Computed values

| formula | symmetry | system | functional | mean outward displacement of first-shell atoms from the defect site [Å] | maximum displacement of a host atom from its unrelaxed position [Å] |
|---|---|---|---|---|---|
| TiRuIrSn | I-4m2 | neutral antisite iridium on the ruthenium sublattice, cell size N_atoms = 32 | DFT (r2SCAN) | 0.005 | 0.050 |